Simulation summary

compound; system; method; remark; result
O-site N with added F close to the a-Al₂O₃/a-InGaZnO₄ interface; 6.5 Å into the amorphous InGaZnO4 from interface 1; HSE06; one site in one model; largest Hirshfeld-projected spin on any one atom, an N atom, charge state +1 0.57 μ_B
otherwise bare β2(2×4)-reconstructed GaAs(001) surface; "reaction Al(CH3)2* → AlCH3* + CH3* (decomposition of an adsorbed fragment; the group's CH3 moves to a surface Ga atom that is two bonds from its site, and its Al atom bonds to a surface As atom that is bonded to its site) at a threefold atom at the trench's edge and the dimer atom that it bears (Ga-CH3 and As-Al(CH3)2), 2.55 nm² cell"; ωB97M-V//r2SCAN+rVV10; "r2SCAN+rVV10 missed its lab check on barriers; the surface rearranged as it relaxed"; "activation energy Ea 1.09 eV; reverse activation energy 0.54 eV"